bare TiN(100) surface, reaction [C6H6N]* + NiCp2 → C5H5* + [C6H6N]Ni(C5H5) (NiCp2 = bis(cyclopentadienyl)nickel) at a full inhibitor layer of aniline (bound by aniline → C6H6N* + ½ H2; 4.5 per nm²), lateral cell area: 1.78 nm² by r2SCAN+rVV10 (remark: not checked against measurements; a structure isn't fully relaxed; from a constrained structure, not a true saddle; its electronic state is in doubt) -> activation energy from the adsorbed state 4.29 eV
monoclinic HfO2(001) (aminated, bridging NH2: 3.8 nm⁻², bridging OH: 3.8 nm⁻²), reaction O-H* + MoF6 → O-MoF5* + HF, lateral cell area: 1.06 nm² by optB88-vdW//r2SCAN+rVV10 (remark: r2SCAN+rVV10 missed its lab check on barriers; a lower path may exist; includes a surface proton's move; the slab has a lower form) -> activation energy from the adsorbed state 0.74 eV